{"formula": "Ag6TcF12", "sg": "R-3", "case": "(11-20) surface", "xc": "r2SCAN", "work function Φ [eV]": 6.30}
{"formula": "InCo6Sc12(1 0 0) surface", "sg": "Im-3, cubic", "xc": "r2SCAN", "work function Φ [eV]": 3.14}
{"formula": "NiHf5Sb3(11-20) surface", "sg": "P6_3/mcm, hexagonal", "case": "spin-restricted", "xc": "r²SCAN+rVV10", "work function Φ [eV]": 4.18}
{"formula": "Cu3RhMg2(20-25) surface", "sg": "R-3m, rhombohedral", "xc": "r2SCAN", "work function Φ [eV]": 3.88}
{"formula": "Y5Ge3C(11-22) surface", "sg": "P6_3/mcm, hexagonal", "xc": "r²SCAN+rVV10", "work function Φ [eV]": 3.50}
{"formula": "RhCoY3(1 0 0) surface", "sg": "P2_1/m, monoclinic", "xc": "r2SCAN", "work function Φ [eV]": 3.17}
{"formula": "C16 Zr2Ni", "sg": "I4/mcm", "case": "(101) surface, no spin", "xc": "r²SCAN+rVV10", "work function Φ [eV]": 3.61}
{"formula": "GaCuTi2(2 1 1) surface", "sg": "P4/mmm, tetragonal", "xc": "PBEsol", "work function Φ [eV]": 4.09}